1. Zn$_{3}$Be$_{3}$SeTe$_{5}$ in P3m1: GGA-PBEsol computed energy gap 1.0 eV
2. Ti2W3CN4 in P3m1: r²SCAN+rVV10 computed energy gap 0.0 eV
3. double perovskite La$_{2}$MgGeO$_{6}$, at 5 GPa: PBE0 computed energy gap 6.8 eV
4. Na3As-type Na$_{3}$Sb, at 2 GPa: TPSSh computed energy gap 1.3 eV; vs experimental value: Na3Sb (hexagonal, P63/mmc): band gap = 1.1 eV (n-type photocathode)
5. β-Ge$_{3}$N$_{4}$ in P6$_{3}$/m, +1.2% shear strain between [1-100] and [11-20]: HSE computed energy gap 3.8 eV
6. calcium zinc phosphide (Ca$_{3}$Zn$_{2}$P$_{4}$) in C2/m: B3LYP computed energy gap 0.3 eV
7. Rb2Ga2SiGe in Amm2: HSE computed energy gap 0.5 eV
8. stannite HgCu$_{2}$SiTe$_{4}$: HSE computed energy gap 0.8 eV
9. Ga$_{4}$NP$_{2}$As in Cm, -1.2% biaxial strain in the (001) plane: vdW-DF-cx computed energy gap 0.0 eV
10. CaMgIn in P4/nmm, at 1 GPa: LDA (VWN) computed energy gap 0.0 eV
11. Hf-Ni-Cu-In compound HfNiCuIn in F$\bar{4}$3m, -3% biaxial strain in the (001) plane: HISS+SOC computed energy gap 0.0 eV
12. Cd$_{4}$MgSe$_{2}$Te$_{3}$ in R3m, at 2 GPa: HSE computed energy gap 1.3 eV